DFT results

V₈ZnCa₇O₁₆ (100) (C2/m) by r2SCAN meta-GGA (remark: may be polar) => surface energy 1.02 J/m2
CoGa15Bi8P8 (C2), (011) surface by r2SCAN+rVV10 => surface energy 0.73 J/m2
Mo₃RbTe₃ (123̄0) (P6₃/m) by RPBE (remark: perhaps lowered by a distortion) => surface energy 0.11 J/m2
LuVO3 (Pnma), (001) surface by r2SCAN+U => surface energy 1.73 J/m2